DFT results

With r2SCAN meta-GGA, we obtain for monoclinic CoGe (C2/m) an average bond length from Ge to its 6 closest atoms of 2.406 Å.
Calculations on ordered CoSi$_{0.5}$Ge$_{0.5}$ (Pm) (periodic 4/4 multilayer) with r2SCAN meta-GGA yield an average bond length from Ge to its 6 closest atoms of 2.396 Å and an average bond length from Si to its 6 closest atoms of 2.349 Å.
Calculations on ordered SrSi$_{0.5}$Ge$_{0.5}$O$_{3}$ (Pmma) (periodic 2/2 multilayer) with r2SCAN meta-GGA yield an average bond length from Ge to its 6 closest atoms of 1.897 Å.